Simulation summary

compound & space group & case & method & remark & result & expt. \\
\hline
FeNiB & Ima2 & - & LDA & doubtful: it includes the strain energy of another functional's geometry & ΔHf -0.31 eV per atom & - \\
ordered InSe₀.₅S₀.₅ & R3m, #160 & - & rVV10 & - & C44 10.48 GPa; Poisson's ratio (Hill) 0.285 & - \\
Ba₂NbTiO₆ & P4/mmm, #123 & neutral oxygen vacancy defect (next to 2 Nb), vs. pure elements, 30 atoms/cell & MACE-MPA-0 (machine-learned potential) & - & E_f 6.06 eV & - \\
CoNiAl₂ & P4/mmm, #123 & (110) surface, slab thickness = 6.1 Å & PBEsol & - & density of states N(E) averaged over approximately EF ± 0.2 eV 0.608 states/eV per atom; spin polarization around the Fermi energy 1.69 %; largest local spin magnetic moment μ_spin 0.207 Bohr magnetons & - \\
ZrTaC₂ & P4/mmm, #123 & (110) surface, slab thickness = 4.6 Å & PBEsol & - & vacuum work function 3.03 eV & - \\
YScIn₂N₄ & P2/m, #10 & - & SevenNet-l3i5 (machine-learned potential) & - & compression modulus 176 GPa & - \\
FeCoTe₂ & Imm2, #44 & (100) surface, slab thickness = 5.9 Å & PBEsol & - & E_surf 0.84 J/m^2 & - \\
tetragonal tungsten disilicide & I4/mmm, #139 & (001) surface, slab thickness = 3.9 Å & PW91 & - & vacuum work function 4.50 eV & WSi2 (I4/mmm): work function 4.7 eV (approximate mid-value of reported values) \\
indium arsenide & - & (110)-oriented film, about 9 Å thick, with antimony in place of the outermost arsenic & HSE06@PBE & - & calculated bandgap 1.07 eV & - \\
YNbO4 & P2/c & (001) surface, 5.3 Å film & HSE06@PBE & - & calculated minimum vertical band gap 6.043 eV & bulk YNbO4 (C2/c): band gap 4.1 eV \\
Li₂LuIn & Fm3̄m, #225 & (110) surface, slab thickness = 9.6 Å & rev-vdW-DF2 & - & density of states N(E) averaged over approximately EF ± 0.2 eV 0.662 states/eV per atom & - \\
lithium iodide & - & (110)-oriented film, about 11 Å thick, with hydrogen in place of the outermost iodine & HSE06@PBE & - & calculated bandgap 3.49 eV & - \\